DFT results

[r²SCAN+rVV10] C₂H₄ adsorbed at the bare (010) face of β-Ga₂O₃, adsorbed as the whole molecule, 0.73 per square nanometre (remark: the surface is metastable, as it has a lower form; a bond of the surface opens): shortest C(adsorbate)-Ga(surface) bond length = 1.98 Å, shortest C(adsorbate)-O(surface) bond length = 1.47 Å, largest change in d(C–C) from the free to the adsorbed molecule = 0.200 Å, largest adsorption-induced change in C-H bond length = 0.015 Å
[r²SCAN+rVV10] RuCp2 adsorbed on GaN(0001), with H on three in four of the top Ga atoms, adsorbed as the whole molecule, 0.95 per square nanometre (remark: the slab has an unscreened polarization field; a bond of the surface opens): shortest C(adsorbate)-Ga(surface) bond length = 2.31 Å, largest change in d(C–C) from the free to the adsorbed molecule = 0.034 Å, largest adsorption-induced change in Ru-C bond length = -0.033 Å, largest adsorption-induced change in C-H bond length = 0.018 Å